DFT results

Task: estimate the DFT-r2SCAN result for the (100) surface of PdAg8 (space group I4/mmm) (8.6 Å film).
Answer: surface energy 1.12 J/m2

Q: What does HISS give for tetragonal YAu2Ga2(100) (space group P4/nmm) (d_slab = 6.4 Å)?
A: The mean density of states in a window of roughly ±0.2 eV centred on EF is 0.497 states/eV per atom.

Q: What does CAM-B3LYP give for rhombohedral RbCrC2O6 (space group R-3)?
A: The theoretical largest energy gap near the Fermi level is 8.102 eV, the theoretical energy separation between the highest filled and lowest empty states is 8.102 eV and the max. atomic spin moment ms is 2.844 μ_B.

Q: What does optB88-vdW give for the (110) surface of TiPd2In (space group Fm-3m) (9.0 Å film)?
A: The theoretical electronic band gap is 0.00 eV.

Task: estimate the DFT (LDA) result for a neutral copper vacancy defect (next to 8 Al and 2 Ir) in tetragonal RuIrCu2Al8 (space group P422) (48-atom supercell).
Answer: mean density of states in a window of roughly ±0.4 eV centred on EF 0.438 states/eV per atom

Q: What does DFT-PBEsol give for the (11-20) surface of Ru2Ir2Co (space group R3m) (5.3 Å film)?
A: The average nearest-neighbor distance ⟨dNN⟩ is 2.467 Å, the geometric slab thickness excluding atomic radii is 3.730 Å and the minimum interatomic distance is 2.386 Å.

Task: estimate the SOGGA result for monoclinic Ni3MoAl2B4 (space group Cm).
Answer: V/N 9.7 Å³/atom

Q: What does LC-ωPBE give for Sc3NO3 (space group P21/m)?
A: The theoretical largest energy gap near the Fermi level is 7.638 eV and the theoretical energy separation between the highest filled and lowest empty states is 7.638 eV.

Q: What does SCAN+rVV10 give for Mg2NH (space group Fd-3m)?
A: The median energy of optical transitions is 6.056 eV.

Q: What does PET-MAD-S 1.6 (machine-learned potential) give for triclinic HgTlF6 (space group P-1) (remark: doubtful: it includes the strain energy of another functional's geometry)?
A: The enthalpy of formation is -1.58 eV atom⁻¹.

Task: estimate the DFT-r2SCAN result for Mo substituting for Al in AlB2 (space group P6/mmm) (1 in 24) (remark: doubtful).
Answer: substitution energy -1.06 eV

Q: What does optB86b-vdW give for cubic PtGaGe(110) (space group F-43m) (d_slab = 8.4 Å)?
A: The work function is 4.89 eV.

Task: estimate the DFT-r2SCAN result for neutral antisite iridium on the rhodium sublattice in tetragonal Ir3Rh (space group P4/mmm) (32-atom supercell).
Answer: mean density of states in a window of roughly ±0.4 eV centred on EF 0.962 states/eV per atom

Q: What does DFT-PBEsol give for tetragonal CrAl4 (space group I4/m)?
A: The cell length a is 6.437 Å, the c-axis lattice parameter is 3.442 Å, the theoretical density is 3.724 g/cm^3, the average nearest-neighbor distance ⟨dNN⟩ is 2.620 Å and the minimum interatomic distance is 2.620 Å.

Task: estimate the DFT-PBEsol result for rhombohedral BiAlO3.
Answer: theoretical electronic band gap 2.79 eV

Q: What does DFT-HSE06 give for ZnHfN2 (space group I-42d)?
A: The enthalpy of formation is -0.96 eV atom⁻¹.